HfH(NH2)Cl* → HfH(NH2)* + Cl* on Hf/N-terminated HfN(100)
functional: RPBE//rev-vdW-DF2
remark: this method puts whole depositions too far uphill
reaction energy E_rxn, non-interacting separate adsorbates: 0.24 eV

AlCl3F* → AlCl3* + F* on Al/Ru-terminated RuAl(110)
functional: optB88-vdW//rev-vdW-DF2
remark: this method puts whole depositions too far uphill
reaction energy E_rxn, non-interacting separate adsorbates: 0.32 eV

H-transfer step from adsorbed CH3C(O)2CHC(CH3)O to the Ir(100) surface, CH3C(O)2CHC(CH3)O* → CH3C(O)2CHC(CH2)O* + H*
functional: optB88-vdW//rev-vdW-DF2
remark: not checked against measurements
reaction energy E_rxn, non-interacting separate adsorbates: -0.63 eV